Calculated properties

Compound  Space group  Case  Functional  Remark  Result  observed
Sc2O3  R-3  with the lattice vectors of In2O3  PBEsol  -  minimum optical phonon frequency ω_min at the Γ point (imaginary modes negative) 142.1 cm-1; average electronic part of the relative permittivity 4.535; direction-averaged n(0) 2.130; refractive index difference n_e − n_o -0.131  unstrained Sc2O3 (Ia-3): electronic permittivity 4 (square of refractive index), refractive index 1.88 (at 550 nm)
CaSrSi  F-43m  -  r2SCAN  -  minimum optical phonon frequency ω_min at the Γ point (imaginary modes negative) 157.5 cm-1; mean κ_lat (T = 300 K) 5.818 W/(m K); directionally averaged lattice thermal conductivity at room temperature without isotope scattering 5.859 W/(m K)  -
ordered ZrS0.5Se0.5Te  P3m1  -3% equibiaxial strain in (0001)  rVV10  -  minimum optical phonon frequency ω_min at the Γ point (imaginary modes negative) 23.50 cm-1  -
BaMg3S4  P63/mmc  with the lattice vectors of BaMg3Se4  r2SCAN  -  minimum optical phonon frequency ω_min at the Γ point (imaginary modes negative) 28.81 cm-1; average electronic part of the relative permittivity 5.010; direction-averaged n(0) 2.238; refractive index difference n_e − n_o 0.069  -
Ta2CN  P3m1  -2% equibiaxial strain in (0001)  r2SCAN  -  minimum optical phonon frequency ω_min at the Γ point (imaginary modes negative) 80.88 cm-1  -
α-MgCl2  R-3m  -  r²SCAN+D3(BJ)  -  minimum optical phonon frequency ω_min at the Γ point (imaginary modes negative) 162.2 cm-1  -
Zr4AgGa  I422  under uniaxial strain of -2.4% in the [100] direction, other dimensions fixed  r2SCAN  -  minimum optical phonon frequency ω_min at the Γ point (imaginary modes negative) 99.70 cm-1  -
BSe  R-3m  under 0.5 GPa pressure  r²SCAN+D3(BJ)  -  minimum optical phonon frequency ω_min at the Γ point (imaginary modes negative) 133.2 cm-1  -
InGa2Al3As6  P3m1  -  r2SCAN  -  minimum optical phonon frequency ω_min at the Γ point (imaginary modes negative) 35.95 cm-1  -
BiTeF  P3m1  -  rVV10  -  minimum optical phonon frequency ω_min at the Γ point (imaginary modes negative) 78.08 cm-1  -
Y4AsBiSb2  Cmmm  (001) plane strained biaxially by -3.6%, remaining dimensions unchanged  r2SCAN  -  minimum optical phonon frequency ω_min at the Γ point (imaginary modes negative) 67.92 cm-1  -
Mg2PbSiAs4  I-4  -  BEEF-vdW  -  minimum optical phonon frequency ω_min at the Γ point (imaginary modes negative) 57.15 cm-1  -
CdCrF6  R-3  -  HSE06  -  minimum optical phonon frequency ω_min at the Γ point (imaginary modes negative) 84.99 cm-1  -
AgZnAlSe3  Cm  -  PBEsol  -  minimum optical phonon frequency ω_min at the Γ point (imaginary modes negative) 36.61 cm-1  -
Cr4Ru  I4/m  -1% equibiaxial strain in (001)  PBEsol  -  minimum optical phonon frequency ω_min at the Γ point (imaginary modes negative) 165.7 cm-1  -
TaFe2Ni  P4/mmm  under 2.5 GPa pressure  r2SCAN  -  minimum optical phonon frequency ω_min at the Γ point (imaginary modes negative) 166.2 cm-1  -
ordered Mg0.25Cd0.75S0.75Se0.25  P3m1  under 3 GPa pressure  LDA  -  minimum optical phonon frequency ω_min at the Γ point (imaginary modes negative) 27.95 cm-1  -
LaScNi2Sn2  P-3m1  under 1 GPa pressure  PET-OMAD-S (machine-learned potential)  -  minimum optical phonon frequency ω_min at the Γ point (imaginary modes negative) 78.16 cm-1  -
Co2AgSi2  P4/mbm  -  PBEsol  -  minimum optical phonon frequency ω_min at the Γ point (imaginary modes negative) 33.27 cm-1; ρ_ab (phonon-limited, 300 K) 12.50 uOhm cm; phonon-limited electrical resistivity ρ_c at room temperature 13.56 uOhm cm; electron-phonon mass enhancement parameter λ 0.116; electron mean free path (EMFP) at room temperature 16.88 nm  -
ordered LaAl0.25Ga0.75  Cm  -2% equibiaxial strain in (001)  CHGNet 0.3.0 (machine-learned potential)  doubtful: it relaxed to a cell whose proportions differ from the given one's by over 8%  minimum optical phonon frequency ω_min at the Γ point (imaginary modes negative) 34.68 cm-1  -
Rb4HCl3  Cmmm  -  PET-MAD-S 1.6+D3(BJ) (machine-learned potential)  -  minimum optical phonon frequency ω_min at the Γ point (imaginary modes negative) 41.89 cm-1  -
InGaAlN3  P3m1  -  PBEsol  -  minimum optical phonon frequency ω_min at the Γ point (imaginary modes negative) 87.51 cm-1  -
27R-SiC  -  (0001) plane strained biaxially by +1.6%, remaining dimensions unchanged  PBEsol  -  minimum optical phonon frequency ω_min at the Γ point (imaginary modes negative) 98.35 cm-1; average electronic part of the relative permittivity 7.276; direction-averaged n(0) 2.697; refractive index difference n_e − n_o 0.030  unstrained SiC (phase not stated): electronic permittivity 6.7 (approximate), size of the birefringence 0.043 (single crystal, at 589 nm); unstrained SiC (wurtzite, P63mc): refractive index 2.648 (at 589.5 nm)
Ba4SeTe3  Pmmm  -  r2SCAN  -  minimum optical phonon frequency ω_min at the Γ point (imaginary modes negative) 44.15 cm-1; average electronic part of the relative permittivity 5.193; direction-averaged n(0) 2.279  -